| Compound | Symmetry | Theory | Density of states within about 0.2 eV of the Fermi level [states/eV per atom] | Shear modulus (Hill average) [GPa] | Young's modulus (Hill average) [GPa] | Elastic constant C11 [GPa] | Elastic constant C12 [GPa] | Elastic constant C44 [GPa] |
|---|---|---|---|---|---|---|---|---|
| Hg3SnS4 | Pm-3m | r²SCAN | 0.172 | 26.31 | 70.54 | 110.7 | 55.17 | 25.38 |